DFT results

When CuI (F-43m) is measured, the linear thermal expansion coefficient is 19.2 10⁻⁶/K. beta-cuprous iodide (P6$_{3}$mc) was studied in PBEsol (remark: doubtful), where its thermal expansion coefficient along the c axis at 300 K equals 11.83 10⁻⁶/K.

When CdSe (P63mc) is measured, the linear thermal expansion coefficient is 2.45 10⁻⁶/K (wurtzite, along c, 300 K). wurtzite cadmium(II) selenide was studied in PBEsol (remark: doubtful), where its thermal expansion coefficient along the c axis at 300 K equals 2.515 10⁻⁶/K.

Within PBEsol, ordered Cd$_{0.5}$Zn$_{0.5}$Te (P3m1) (remark: doubtful) is found to have a thermal expansion coefficient along the c axis at 300 K of 5.366 10⁻⁶/K.